Simulation summary

Crystal; Space group; System; lab value; Method; Remark; Result
C6H18N8O6Te2; P-1, No. 2; -; -; rVV10; -; compression modulus 15 GPa
Al1 Bi1 H1 Rb1; R3m, No. 160; -; -; DFT-PBEsol; doubtful; "mean high-frequency relative permittivity 10.39; directionally averaged long-wavelength refractive index 3.224"
Si2C3; R3m; -; -; DFT-r2SCAN; -; calculated band-gap energy 0.00 eV
h-ZrRuP; -; +0.5% equibiaxial strain in (11-20); -; DFT-PBEsol; -; atomic volume 15.0 Å^3/atom
Co5 Mn4; I4/mmm, No. 139; -; -; r2SCAN+rVV10; -; "average DOS within approximately ±0.2 eV of the Fermi level 0.448 states/eV per atom; spin polarisation in the vicinity of the Fermi level -18.66 %; maximum spin magnetic moment on a single atom 3.469 Bohr magnetons"
As1 La1 Sb1; P4/nmm, No. 129; -; -; PET-OMat-S (machine-learned potential); -; atomic volume 27.8 Å^3/atom
La1 P2 Y1; R-3m, No. 166; -; -; DFT (LDA); doubtful: it includes the strain energy of another functional's geometry; formation energy from the elements -1.60 eV/atom
MgZn5S6; P3m1; -; -; DFT-PBEsol; -; "unit cell dimension a 3.818 Å; lattice constant c 18.77 Å; density 3.808 g/cm^3; nearest-neighbor distance averaged over all atoms 2.328 Å"
Cd4 Pb2 Se3 Te3; Cm, No. 8; at 3 GPa; -; DFT-PBEsol; -; atomic volume 29.4 Å^3/atom
Bi2 O3; P-421c, No. 114; [110] axis strained uniaxially by +0.5%; unstrained Bi2 O3 (β, tetragonal, P-421c): band gap = 2.58 eV; mBJ; -; calculated Eg (direct) 2.549 eV
Mo1 Pd1 Te4; P21/c, No. 14; -; -; DFT-HSE06; -; min. optical phonon freq. at Γ (imag. as negative) 65.10 cm^-1
Hf2 O6 Pb1 Sr1; Imm2, No. 44; -; -; DFT-PBEsol; -; atomic volume 13.6 Å^3/atom
Co1 Mn4 Nb1; F-43m, No. 216; -; -; DFT-r2SCAN; doubtful; "polycrystalline longitudinal elastic wave velocity vl 5.880 km s⁻¹; polycrystalline transverse sound velocity 3.170 km s⁻¹; Debye temperature from elastic wave velocities 448.5 K"
Ag1 Cu2 O4; Imma, No. 74; -0.5% equibiaxial strain in (010); -; PET-OMat-S (machine-learned potential); -; atomic volume 13.1 Å^3/atom
Pd7PbP2; I4/mmm; -; -; AM05; doubtful: it includes the strain energy of another functional's geometry; formation energy from the elements -0.43 eV/atom
Fe1 Ga4 Mn4 Ni4 Ru3; P-43m, No. 215; [111] axis strained uniaxially by -0.75%; -; DFT-PBEsol; -; magnetic moment per atom 1.00 μB per atom